First-principles data

We ran HSE06 on an Al substitutional on Ce in fluorite ceric oxide and found that its Al–O nearest-neighbour bond length for charge -1 is 1.81 Å and its magnitude of the Al displacement from its lattice site for defect charge -1 is 0.83 Å.

When interstitial Al in hafnon (hafnium(IV) silicate) is calculated with r2SCAN (remark: the guest may have taken a host atom's site), the Al–O nearest-neighbour bond length for charge -1 is 1.67 Å and the Al–O nearest-neighbour bond length for charge -3 is 1.71 Å.